Calculated properties

* Mn2In2O7 (space group Fd-3m): r²SCAN+U magnetic moment 0.55 Bohr magnetons per atom
* monoclinic B48 Li1 Mn3 Sc1 Si8 (space group Pm): DFT-r2SCAN magnetic moment 0.21 Bohr magnetons per atom
* In3Ga2Sb5 (space group I4/mmm): r²SCAN+rVV10 magnetic moment 0.00 Bohr magnetons per atom
* trigonal Ge1 Sn1 Te3 (space group P-31m): rev-vdW-DF2 magnetic moment 0.00 Bohr magnetons per atom
* trigonal S5 Te2 (space group P3₁21): r²SCAN+rVV10 magnetic moment 0.00 Bohr magnetons per atom
* tetragonal In1 N4 Ta1 Zr1 (space group P4₁22): DFT-r2SCAN magnetic moment 0.00 Bohr magnetons per atom
* tetragonal Ba1 Cu1 Ge2 Rh1 (space group I-4m2): r²SCAN+rVV10 magnetic moment 0.00 Bohr magnetons per atom
* monoclinic Rh1 V4 (space group C2/m): DFT-r2SCAN magnetic moment 0.00 Bohr magnetons per atom